Calculated properties

Calculations on CHCC_ad on the CoAl(110) facet terminated by both Al and Co and already bearing O adatoms at an areal density of 6.6 nm⁻² (0.91 nm² cell) with rev-vdW-DF2 yield a shortest bond from adsorbate C to surface Co of 1.86 Å, a shortest bond from adsorbate C to surface Al of 2.11 Å, a longest C-C bond length within the adsorbate of 1.41 Å and a C-H bond length within the adsorbate of 1.10 Å.